First-principles data

## K₂NaCuCl₆ [Fm3̄m, no. 225]
r2SCAN+rVV10 results
magnetic moment: 0.00 μB/atom

## Ti₂WCrOs₄ [I4/mmm, no. 139]
DFT-r2SCAN results
magnetic moment: 0.41 μB/atom

## CaMgTe₂ [I4̄2d, no. 122]
HSEsol results
magnetic moment: 0.00 μB/atom

## (PI₃)(NH₃) [Cm, no. 8]
r2SCAN+D4 results
magnetic moment: 0.00 μB/atom

## K₃B₆O₁₀Br [R3m, no. 160]
DFT-PBE results
magnetic moment: 0.00 μB/atom

## Zr₂Ag [I4/mmm, no. 139]
DFT-r2SCAN results
magnetic moment: 0.00 μB/atom

## chalcopyrite BeCN₂
DFT-PBE results
magnetic moment: 0.00 μB/atom

## MnCo₂As [I4̄, no. 82]
DFT-r2SCAN results
remark: the magnetic order is undecided
magnetic moment: 0.00 μB/atom

## Cs5GdTe4 [I-4]
DFT-PBE results
magnetic moment: 0.70 μB/atom

## Ti₄CrSi₃ [I4/mcm, no. 140]
DFT-r2SCAN results
magnetic moment: 0.00 μB/atom

## Cs₂CoPdF₆ [Fm3̄m, no. 225]
r2SCAN+rVV10 results
magnetic moment: 0.10 μB/atom

## KBiTe₂ [R3̄m, no. 166]
r2SCAN+rVV10 results
magnetic moment: 0.00 μB/atom

## LiMnCrF₆ [P3̄1c, no. 163]
DFT-r2SCAN results
magnetic moment: 0.22 μB/atom
experiment: LiMnCrF6 (phase not stated): saturation moment per atom = 0.456 μB (4.2 K)

## Mg₂BN₂H [C2/m, no. 12]
DFT-r2SCAN results
magnetic moment: 0.00 μB/atom

## Ho2AlSi2 [Immm]
DFT-PBE results
remark: 4f moments left out
magnetic moment: 0.00 μB/atom

## MoRuSn₄ [P4/nbm, no. 125]
DFT-r2SCAN results
magnetic moment: 0.00 μB/atom

## Cu₃Ni₂S₁₂ [P2/m, no. 10]
r2SCAN+rVV10 results
remark: the magnetic order is undecided
magnetic moment: 0.10 μB/atom

## CaNiSb [P2₁3, no. 198]
DFT-r2SCAN results
magnetic moment: 0.00 μB/atom

## PbHfO₃ [R3c, no. 161]
r2SCAN+rVV10 results
magnetic moment: 0.00 μB/atom

## Sr2FeNpO6 [P21/c]
r2SCAN+U results
magnetic moment: 0.50 μB/atom

## Mn₂NiP₆ [Pnnm, no. 58]
DFT-PBE results
magnetic moment: 0.00 μB/atom

## Cd₃(AsO₄)₂ [R3̄m, no. 166]
DFT-r2SCAN results
magnetic moment: 0.00 μB/atom

## Zr₂AgAl₃ [P6₃/mmc, no. 194]
DFT-r2SCAN results
magnetic moment: 0.23 μB/atom

## Li₂BeCl₄ [I4̄2m, no. 121]
HSEsol results
magnetic moment: 0.00 μB/atom